Simulation summary

Compound	System	Functional	Energy relative to the unstrained structure [meV/atom]	⟨σ_∥⟩ (tension positive) [GPa]
rutile MgF2	-3% (001) biaxial strain	DFT-PBEsol	13.30	-6.182